r2SCAN meta-GGA run on amorphous InGaZnO4 (cooled at 270 K/ps), Ga atom (bonded to 5 O; 3.49 Å from the defect) at interstitial H (charge -1; as H on metal; nearest metals Ga at 1.6 Å, Zn at 3.0 Å, In at 3.0 Å, Zn at 3.1 Å and Ga at 3.2 Å) (remark: such values missed their lab check; a learned potential made the glass; usually not the lowest form at this charge; includes a lasting rearrangement of the glass) finished: ⁷¹Ga quadrupole coupling C_Q (eQV_zz/h) = -10.2 MHz, quadrupolar asymmetry parameter η_Q = 0.03
RPBE-D3//r²SCAN+rVV10 run on adsorbed O₃ on CH₃-terminated amorphous SiO₂, with 4.1 CH₃ per nm² bonded to surface Si, molecularly adsorbed at 0.69 per nm² (remark: not checked against measurements; one small patch, and a learned potential made the glass; at best metastable, as a reacted form is lower in r2SCAN+rVV10) finished: adsorption energy E_ads (negative = exothermic) = -0.21 eV